Calculated properties

Task: estimate the DFT-HSE06 result for Ti adsorbed on free-standing single-layer SnO (remark: the same atoms are lower as another defect; such values missed their lab check).
Answer: (+2/+1) defect level above the top of the valence band 0.96 eV, (+2/+1) defect level below the bottom of the conduction band 3.03 eV, ε(+2/+1) vs. vacuum -5.14 eV, (+1/0) defect level above the top of the valence band 2.22 eV, donor ionization energy (+1/0) 1.77 eV and ε(+1/0) vs. vacuum -3.88 eV